Compound, Symmetry, Case, Functional, Result
hafnium titanium silicide HfTi3Si8, "C222, orthorhombic", "germanium substituting for silicon (Ge(Si)) (site 1 of 3), 1 of 16 replaced", DFT (PBEsol), "lattice constant a 8.311 Å; b lattice parameter 8.629 Å; lattice constant c 4.844 Å; ⟨d_NN⟩ (dopant site, 10-fold coordination) 2.705 Å; change in average atomic volume 0.725 %"
lithium tantalum niobium oxide Li2TaNbO6, "R-3, rhombohedral", "zirconium substituting for tantalum (Zr(Ta)), 1 of 4 replaced", DFT (PBE), "lattice constant a 5.231 Å; lattice constant c 13.94 Å; ⟨d_NN⟩ (dopant site, 6-fold coordination) 2.091 Å; change in average atomic volume 1.419 %"